We ran DFT (r2SCAN) on CaSnF6 (R-3) and found that its electron Frohlich coupling is 4.57, its electron polaron binding is 234 meV, its electron polaron mass is 2.4 m_e, its hole Frohlich coupling is 18.7 and its mean longitudinal polar phonon is 48 meV.